We ran r2SCAN+U on La3AcCu2O8 in P4mm and found that its modulus of the Cu atomic spin moment with SO coupling is 0.55 Bohr magnetons. When U2O3Cl4 in C2/m is calculated with r2SCAN+rVV10, the modulus of the U atomic spin moment with SO coupling is 0.82 Bohr magnetons. We ran r2SCAN meta-GGA on PaPuGe2O8 in I-4m2 and found that its modulus of the Pa atomic spin moment with SO coupling is 0.15 Bohr magnetons, its modulus of the Pu atomic spin moment with SO coupling is 4.10 Bohr magnetons and its total spin magnetization with SOC is 4.81 μB per formula unit. We ran r2SCAN+U on Li2PuCl6 in P4_2/mnm and found that its modulus of the Pu atomic spin moment with SO coupling is 3.68 Bohr magnetons and its total spin magnetization with SOC is 3.85 μB per formula unit. When FePt8Zn2 in C2/m is calculated with r2SCAN meta-GGA, the modulus of the Fe atomic spin moment with SO coupling is 3.47 Bohr magnetons, the modulus of the Pt atomic spin moment with SO coupling is 0.13 Bohr magnetons and the total spin magnetization with SOC is 4.31 μB per formula unit. We ran r2SCAN meta-GGA on Mn2Te3 in P21/m and found that its modulus of the Te atomic spin moment with SO coupling is 0.13 Bohr magnetons and its total spin magnetization with SOC is 8.05 μB per formula unit. When RbPuF5 in P-1 is calculated with r2SCAN+U, the modulus of the Pu atomic spin moment with SO coupling is 3.36 Bohr magnetons and the total spin magnetization with SOC is 3.86 μB per formula unit. When Na4Sc3PaSe8 in R-3m is calculated with r2SCAN meta-GGA, the modulus of the Pa atomic spin moment with SO coupling is 0.97 Bohr magnetons and the total spin magnetization with SOC is 0.00 μB per formula unit. We ran r2SCAN+rVV10 on La5NiTe2 in Pbam and found that its modulus of the Ni atomic spin moment with SO coupling is 0.25 Bohr magnetons and its total spin magnetization with SOC is 1.77 μB per formula unit. We ran r2SCAN meta-GGA on Li4Sc3USe8 in R-3m and found that its modulus of the U atomic spin moment with SO coupling is 2.27 Bohr magnetons and its total spin magnetization with SOC is 2.87 μB per formula unit. We ran r2SCAN meta-GGA on WFe3 in Immm and found that its modulus of the W atomic spin moment with SO coupling is 0.49 Bohr magnetons and its total spin magnetization with SOC is 6.20 μB per formula unit. When Cs2WBr2F4 in I4/mmm is calculated with r2SCAN+U+rVV10, the modulus of the W atomic spin moment with SO coupling is 0.87 Bohr magnetons. We ran r2SCAN+rVV10 on Tl2Mn3Te6 in C2/m and found that its modulus of the Mn atomic spin moment with SO coupling is 4.02 Bohr magnetons, its modulus of the Te atomic spin moment with SO coupling is 0.15 Bohr magnetons and its total spin magnetization with SOC is 11.42 μB per formula unit. We ran r2SCAN meta-GGA on MoPd6Au in P4/mmm and found that its modulus of the Mo atomic spin moment with SO coupling is 0.22 Bohr magnetons. When V6WCr5 in Cmmm is calculated with r2SCAN meta-GGA, the modulus of the W atomic spin moment with SO coupling is 0.22 Bohr magnetons and the total spin magnetization with SOC is 3.13 μB per formula unit. When Na2TlMnI6 in R3 is calculated with r2SCAN+U+rVV10, the modulus of the Tl atomic spin moment with SO coupling is 0.16 Bohr magnetons, the modulus of the Mn atomic spin moment with SO coupling is 4.56 Bohr magnetons and the total spin magnetization with SOC is 4.12 μB per formula unit. We ran r2SCAN meta-GGA on TiV2W in P4/mmm and found that its modulus of the Ti atomic spin moment with SO coupling is 0.54 Bohr magnetons, its modulus of the V atomic spin moment with SO coupling is 0.88 Bohr magnetons, its modulus of the W atomic spin moment with SO coupling is 0.27 Bohr magnetons and its total spin magnetization with SOC is 2.45 μB per formula unit. When HgCo(SeCN)4 in I-4 is calculated with r2SCAN meta-GGA, the modulus of the Co atomic spin moment with SO coupling is 2.39 Bohr magnetons and the total spin magnetization with SOC is 3.00 μB per formula unit. We ran r2SCAN meta-GGA on BiCmS3 in Pnma and found that its Cm spin moment magnitude (with SOC) is 6.48 Bohr magnetons. We ran r2SCAN+U on CrTaO4 in I4_1md and found that its modulus of the Cr atomic spin moment with SO coupling is 2.44 Bohr magnetons. When K2PuTa2O7 in I4/mmm is calculated with r2SCAN meta-GGA, the modulus of the Pu atomic spin moment with SO coupling is 4.84 Bohr magnetons. When Al2PuAmO6 in Cm is calculated with r2SCAN meta-GGA, the modulus of the Pu atomic spin moment with SO coupling is 4.24 Bohr magnetons, the modulus of the Am atomic spin moment with SO coupling is 5.50 Bohr magnetons and the total spin magnetization with SOC is 10.70 μB per formula unit. When ZrVTe4 in C2/m is calculated with r2SCAN+rVV10, the modulus of the V atomic spin moment with SO coupling is 1.76 Bohr magnetons. When Ni7Pt3 in C2/m is calculated with r2SCAN meta-GGA, the modulus of the Ni atomic spin moment with SO coupling is 0.90 Bohr magnetons, the modulus of the Pt atomic spin moment with SO coupling is 0.36 Bohr magnetons and the total spin magnetization with SOC is 6.86 μB per formula unit.